{"formula": "C4H10ClNO", "sg": "P-1, no. 2", "xc": "r2SCAN+rVV10", "elastic constant C44 [GPa]": 6.3, "elastic constant C55 [GPa]": 10.5, "elastic constant C66 [GPa]": 6.7, "elastic constant C14 [GPa]": -2.4, "elastic constant C15 [GPa]": -5.2, "elastic constant C16 [GPa]": 0.8}